Formula, Space group, Case, Theory, Remark, Result
β-gallia, -, "H interstitial defect, charge +1, Cs symmetry, local vibrational mode: the 3rd highest of 3, a bend or wag of H across its bond to O", r²SCAN, -, harmonic wavenumber 1367 cm-1; harmonic wavenumber (D in place of the defect's H) 987 cm-1; harmonic wavenumber (¹⁸O in place of ¹⁶O at an O 1.06 Å from the defect's H) 1366 cm-1
rhombohedral LaAlO3, R-3c, "F on O's site next to interstitial H, in its lowest form at each charge", HSE06, "rough, as the host's stress is far from linear; the pair may not be bound; not checked against measurements", pressure coefficient of the transition level's height above the valence band (+2/0) 11 meV/GPa; pressure coefficient of the transition level's depth below the conduction band (+2/0) -20 meV/GPa
reaction Mo(CH2CHCH2)Cp(CO)2* + H* → MoCp(CO)2* + CH3CHCH2* on Mo(110) precovered with 11.4 H per nm², -, slab area 1.75 × 10⁻¹⁴ cm² per cell, harmonic transition-state theory on rev-vdW-DF2, "this method missed its lab check on clean surfaces' barriers; an adsorbed state may be short-lived; the path may rise further; only an estimate, as no saddle converged; may be too fast, as any rise to the separated fragments isn't counted", "log10 of the forward rate constant in s⁻¹ (200 °C, per site at unit coverages) -10.5; log10 of the forward rate constant in s⁻¹ (300 °C, per site at unit coverages) -6.0; log10 of the forward rate constant in s⁻¹ (400 °C, per site at unit coverages) -2.9"
WO3, P21/c, "F on O's site, on the 4e site with 2 W neighbours at a mean 1.91 Å", HSE06, -, "distance from the F atom to its nearest neighbour, W (charge +1) 2.04 Å; displacement of the F atom from the lattice site (charge +1) 0.06 Å; distance from the F atom to its nearest neighbour, W (charge 0) 2.04 Å; displacement of the F atom from the lattice site (charge 0) 0.07 Å"
the gas-phase dissociation AsMe2Ph⁺ → AsMe2 + Ph⁺, -, -, ωB97M-V//ωB97X-D3(BJ), not checked against measurements, dissociation energy at 0 K 3.59 eV
electron-impact dissociative attachment of GeH2Br2 gas forming GeH2Br and Br⁻, -, -, r²SCAN-D4//ωB97X-D3(BJ), not checked against measurements, thermochemical threshold energy at 0 K 0.08 eV
"amorphous multicomponent oxide with In, Ga and Zn cations in a mole ratio of 2:1:1", -, "Zn atom (neighbours O at 1.92, 1.99, 2.02 and 2.19 Å; nearest metal Zn at 2.88 Å; 1.98 Å from the defect) at an O vacancy (charge +1; the missing O was bonded to 2 In and 2 Zn; nearest metals Zn at 1.9 Å, Zn at 2.0 Å, In at 2.4 Å, In at 2.5 Å and Ga at 3.3 Å)", r²SCAN, a learned potential made the glass; it may ionize in a larger cell; this form is never the stable one in HSE06, net s spin on the atom (in its PAW sphere) 0.015 electrons; net p spin on the atom (in its PAW sphere) 0.011 electrons; net d spin on the atom (in its PAW sphere) 0.006 electrons
gaseous AlMe(OSiMe3)⁻, -, "singlet, anion of: methyl(trimethylsiloxo)aluminium", ωB97X-D3(BJ), -, Hirshfeld charge on the Al atom -0.14 e; Hirshfeld charge on the methyl ligand -0.38 e; Hirshfeld charge on the trimethylsiloxo ligand -0.48 e
polar orthorhombic (Pca21) HfO2 with Ce on 6.25% of the cation sites, -, "(111) film at +1% biaxial strain, one quasi-random Hf30Ce2O64 cell, uniform polarization reversal with the polar and spacer layers swapping roles", r²SCAN, the same calculation in r2SCAN+rVV10 missed its lab check; another path to the same state is lower; real films switch at far lower fields, intrinsic coercive field from the path's steepest slope (forward) 12.0 MV/cm; intrinsic coercive field from the path's steepest slope (backward) 11.8 MV/cm
Si(111) with one H bonded to every outermost Si atom, -, "etch step (*Si)SiCl3 + H(g) → *Si• + SiHCl3(g) (H• breaking the last Si-Si back bond), periodic surface cell, 1.15 nm² in area", r²SCAN+rVV10, -, zero-point correction to the reaction energy (from the separated reactants to the separated products) 0.20 eV
third transition state in the aqueous cleavage of the Si-N bond of Si(NH2)2F-NHSiH3 (a cluster model of silicon nitride) by acid hydrolysis with H3O⁺, -, "1 further explicit water, etchant at 1 mol/L, associative path; at this point: Si-O forms and H transfer", B3LYP-D4/C-PCM, -, Si-N distance (bond to the leaving group) 1.874 Å; magnitude of the imaginary frequency 1342 cm-1; Si-O distance (forming bond) 1.927 Å; angle between the forming bond and the bond to the leaving group 76 degrees
"slab model of the monoclinic HfO2 (110) surface (P21/c, free-standing, 8 cation layers)", -, "HF adsorbed on both faces, 3 per 38 Å² on each", r²SCAN+rVV10, not checked against measurements, "surface energy (mean of both faces, relative to the crystal and free HF at 0 K) -0.9 J/m2; energy relative to the bulk monoclinic (P21/c) phase and free HF at 0 K -258.4 meV per cation; energy change from the bare film (per HF taken up, negative if favorable) -2.186 eV"
gas-phase reaction AlMe2(OiPr) + NH3 → AlMe(NH2)(OiPr) + CH4, -, -, transition-state theory on ωB97M-V//PBE0-D3(BJ), not checked against measurements; the barrier from the reactants' complex may be much higher, log10 of the rate per molecule in s⁻¹ under 100 Pa of the co-reactant (200 °C) -1.3; log10 of the rate per molecule in s⁻¹ under 100 Pa of the co-reactant (300 °C) -0.6; log10 of the rate per molecule in s⁻¹ under 100 Pa of the co-reactant (400 °C) -0.2
gaseous ZnH(OMe), -, name: hydrido(methoxo)zinc, B2GP-PLYP-D3(BJ)//ωB97X-D3(BJ), not checked against measurements, vertical ionization energy 9.82 eV; adiabatic ionization energy 9.43 eV
the reaction PF2O* → PFO* + F* on Ir(111), -, -, optB88-vdW//rev-vdW-DF2, not checked against measurements, reaction energy (each species adsorbed separately) 0.73 eV
isolated neutral Al–V atom pair, -, "lowest-lying state found, rV(r)/(Z_1Z_2) in atomic units", scalar-relativistic r²SCAN, not checked against measurements; r2SCAN's free V atom has a configuration that isn't the lowest in CCSD(T), screening function (1.4 Å apart) 0.00377; screening function (1.5 Å apart) 0.00266; screening function (1.6 Å apart) 0.00186; screening function (1.8 Å apart) 0.000593; screening function (2 Å apart) -0.000240; screening function (2.2 Å apart) -0.000725
the reaction Si(CH3)3* → Si(CH3)2* + CH3* on Cu(111), -, -, rev-vdW-DF2, not checked against measurements, reaction energy (each species adsorbed separately) 0.82 eV
Pt(MeCp)Me3 adsorbed on bare Ru(0001), -, "not dissociated, surface concentration 0.99E14 cm-2", r²SCAN+rVV10, "partly dissociated, with a bond stretched by over 18%; at best metastable, as a reacted form is lower in r2SCAN+rVV10", net Bader charge on the adsorbate -0.72 e; work function change on adsorption -1.47 eV
"orthorhombic antipolar Hf0.5Zr0.5O2 (space group No. 61, Pbca) containing carbon on 6.25% of its cation sites", -, "σ = 0, single SQS configuration, Hf15Zr15C2O64", r²SCAN+rVV10, -, mean Bader charge of C 2.36 e; mean Bader charge of Hf 2.73 e; mean Bader charge of Zr 2.68 e; mean Bader charge of O -1.34 e
the gas-phase dissociative electron attachment e⁻ + Sc(MeCp)3 → Sc(MeCp)2 + MeCp⁻, -, -, PBE0-D3(BJ)//ωB97X-D3(BJ), not checked against measurements, thermochemical threshold energy at 0 K 1.34 eV
"perovskite SrTiO3:Bi,Li (1 Bi_Sr + 1 Li_Sr per 4 f.u.)", -, "unstressed, most stable arrangement identified, Pm space group, pseudo-cubic notation with a ≤ b ≤ c", GGA-PBEsol, the same calculation in PBEsol on the r2SCAN+rVV10 structure missed its lab check, optical permittivity along a 6.20; optical permittivity along b 6.20; optical permittivity along c 5.81
"amorphous multicomponent oxide with In, Ga and Zn cations in a mole ratio of 1:2:1", -, "Ga atom (bonded to 4 O; 3.28 Å from the defect) at an O vacancy holding one H (charge -1; as H on metal; the missing O was bonded to 1 In, 2 Ga and 1 Zn; nearest metals Ga at 1.6 Å, In at 1.8 Å, Ga at 2.1 Å, Zn at 2.6 Å and Zn at 3.6 Å)", r²SCAN, "not checked against measurements; a learned potential made the glass; metals trap two of the electrons, and in HSE06 such forms are almost never as stable as charge +1; without the cell's charged background, about 0.2 eV higher per unit of positive charge; with the core hole its sign may differ", initial-state Ga 1s binding-energy shift (relative to its element's mean in the defect-free film) -0.13 eV; initial-state Ga 1s binding-energy shift (relative to the same atom without the defect) 0.02 eV
O-vacancy defect near the interface of an amorphous Al2O3 film on amorphous In3GaZn2O8, -, "4.2 Å from interface 1 in a-Al2O3, coordinated by 3 Al", HISS, one site in one model; shallow levels aren't counted; a lower structure may be missing, stable charge across the gap of amorphous In3GaZn2O8 2 e
beta-trisilicon tetranitride, P6_3/m, Fe on the Si site, r²SCAN, -, "distance from the Fe atom to its nearest neighbour, N (charge 0) 1.82 Å; displacement of the Fe atom from the lattice site (charge 0) 0.02 Å; distance from the Fe atom to its nearest neighbour, N (charge -1) 1.89 Å; displacement of the Fe atom from the lattice site (charge -1) 0.05 Å; distance from the Fe atom to its nearest neighbour, N (charge -2) 1.94 Å; displacement of the Fe atom from the lattice site (charge -2) 0.09 Å"